With DFT-r2SCAN, we obtain for the (112) surface of MgFePt6 (P4/mmm) a surface energy γ of 1.75 J/m^2.
Experimentally, BaMoO4 (I41/a) has an optical gap of 4.5 eV (scheelite, powder, ball-milled 5 h at 500 rpm, crystallite size 24 nm, UV-Vis absorption). Calculations on tetragonal BaMoO4 with G0W0 with the Bethe-Salpeter equation (from r2SCAN) yield a computed E_g^opt (G0W0+BSE) of 4.52 eV, a lowest direct excitonic transition energy from G₀W₀ and the Bethe–Salpeter equation of 4.52 eV and a computed exciton binding energy E_b accounted for in the optical band gap of 2.08 eV.